First-principles data

When the etch step (*O)3Si(OH) + HCl(g) → (*O)2SiCl(OH) + *OH (HCl breaking the Si-O back bond) on amorphous SiO2 with 4.1 OH per nm² (at a site where one Si atom starts bonded to O at 1.60, O at 1.63, O at 1.64, O at 1.64 Å, 1.45 nm² cell) is calculated with transition-state theory on ωB97M-V//r2SCAN+rVV10 with a CCSD(T) cluster correction (remark: r2SCAN+rVV10 missed its lab check on barriers; one patch of a glass that a learned potential made; one site of one small amorphous model; the surface is metastable, as it has a lower form), the log10 of the rate in s⁻¹ at which a free site reacts over the barrier with the gas at 1 Torr, 25 °C is -19.5, the log10 of the rate in s⁻¹ at which a free site reacts over the barrier with the gas at 1 Torr, 250 °C is -10.1, the log10 of the rate in s⁻¹ at which a free site reacts over the barrier with the gas at 1 Torr, 600 °C is -5.1, the log10(k/s⁻¹) from the adsorbed state at 25 °C is -14.9, the log10(k/s⁻¹) from the adsorbed state at 250 °C is -3.5 and the log10(k/s⁻¹) from the adsorbed state at 600 °C is 2.5.

When the reaction Si2H6(g) → Si2H5* + H* (dissociative adsorption) at the two atoms of one dimer (bare Si and bare Si) on H-terminated Si(001)-(2×1) except at the reaction site (2.36 nm² simulation cell) is calculated with transition-state theory on HSE06-D3(BJ)//r2SCAN+rVV10 with a CCSD(T) cluster correction (remark: r2SCAN+rVV10 missed its lab check on barriers), the decadic logarithm of the rate per available site in 1/s, from the gas phase over the barrier, at 1 Torr and 400 °C is 2.5, the decadic logarithm of the rate per available site in 1/s, from the gas phase over the barrier, at 1 Torr and 600 °C is 2.4, the decadic logarithm of the rate per available site in 1/s, from the gas phase over the barrier, at 1 Torr and 800 °C is 2.3, the decadic logarithm of the rate per available site in 1/s, from the gas phase over the barrier, at 1 Torr and 1000 °C is 2.3, the log10(k/s⁻¹) from the adsorbed state at 400 °C is 10.5 and the log10(k/s⁻¹) from the adsorbed state at 600 °C is 10.9.

When the reaction SiH2Cl2(g) + H* → SiHCl2* + H2(g) (exchange with a surface group; the two bonds swap partners) at a surface Ge atom on Ge(111)-H surface (1.25 nm² simulation cell) is calculated with transition-state theory on RPBE//r2SCAN+rVV10 (remark: not checked against measurements), the decadic logarithm of the rate per available site in 1/s, from the gas phase over the barrier, at 1 Torr and 300 °C is -20.7, the decadic logarithm of the rate per available site in 1/s, from the gas phase over the barrier, at 1 Torr and 400 °C is -17.3 and the decadic logarithm of the rate per available site in 1/s, from the gas phase over the barrier, at 1 Torr and 500 °C is -14.7.

We ran transition-state theory on RPBE//r2SCAN+rVV10 on the reaction Zn(CH3)2(g) → ZnCH3* + CH3* (dissociative adsorption; ZnCH3 goes to the P atom and CH3 to the In atom) at two bonded surface atoms (bare In and bare P) on clean InP(110) surface (1.47 nm² simulation cell) (remark: r2SCAN+rVV10 missed its lab check on barriers) and found that its decadic logarithm of the rate per available site in 1/s, from the gas phase over the barrier, at 1 Torr and 400 °C is -1.9, its decadic logarithm of the rate per available site in 1/s, from the gas phase over the barrier, at 1 Torr and 550 °C is -1.2 and its decadic logarithm of the rate per available site in 1/s, from the gas phase over the barrier, at 1 Torr and 700 °C is -0.7.

We ran transition-state theory on rev-vdW-DF2//r2SCAN+rVV10 on the reaction SiH3Cl(g) → SiH2Cl* + H* (dissociative adsorption; SiH2Cl goes to the Ge atom and H to the Si atom) at the two atoms of one dimer (bare Si and bare Ge) on clean Si(001)-2×1 (2.36 nm² cell) (remark: r2SCAN+rVV10 missed its lab check on barriers) and found that its decadic logarithm of the rate per available site in 1/s, from the gas phase over the barrier, at 1 Torr and 400 °C is 1.9, its decadic logarithm of the rate per available site in 1/s, from the gas phase over the barrier, at 1 Torr and 600 °C is 1.9, its decadic logarithm of the rate per available site in 1/s, from the gas phase over the barrier, at 1 Torr and 800 °C is 1.9, its decadic logarithm of the rate per available site in 1/s, from the gas phase over the barrier, at 1 Torr and 1000 °C is 2.0, its log10(k/s⁻¹) from the adsorbed state at 400 °C is 9.8 and its log10(k/s⁻¹) from the adsorbed state at 600 °C is 10.4.

We ran transition-state theory on HSE06-D3(BJ)//r2SCAN+rVV10 with a CCSD(T) cluster correction on the reaction N-SiH2I* + H → N-SiH2* + HI (ligand's removal by a hydrogen atom; following N-H* + SiH2I2 → N-SiH2I* + HI; the grafted Si is bonded to one NH of the surface) on NH2/NH-terminated β-Si3N4(0001) (6.0 and 6.0 nm⁻², respectively) (computational cell spanning 1.50 nm^2) (remark: not checked against measurements; the products lie above the transition state; the saddle may be that of another motion) and found that its decadic logarithm of the rate of passage over the barrier (s⁻¹ per empty site) starting from gas at 1 Torr and 100 °C is 3.9, its decadic logarithm of the rate of passage over the barrier (s⁻¹ per empty site) starting from gas at 1 Torr and 200 °C is 4.4, its decadic logarithm of the rate of passage over the barrier (s⁻¹ per empty site) starting from gas at 1 Torr and 300 °C is 4.7 and its decadic logarithm of the rate of passage over the barrier (s⁻¹ per empty site) starting from gas at 1 Torr and 400 °C is 5.0.

We ran transition-state theory on rev-vdW-DF2//r2SCAN+rVV10 on the reaction SiF4(g) → SiF3* + F* (dissociative adsorption; SiF3 goes to the C atom and F to the Si atom) at two bonded surface atoms (bare Si and bare C) on otherwise H-covered 4H-SiC(11-20) (1.07 nm² cell) (remark: r2SCAN+rVV10 missed its lab check on barriers) and found that its decadic logarithm of the rate per available site in 1/s, from the gas phase over the barrier, at 1 Torr and 1100 °C is 2.1, its decadic logarithm of the rate per available site in 1/s, from the gas phase over the barrier, at 1 Torr and 1350 °C is 2.2 and its decadic logarithm of the rate per available site in 1/s, from the gas phase over the barrier, at 1 Torr and 1600 °C is 2.3.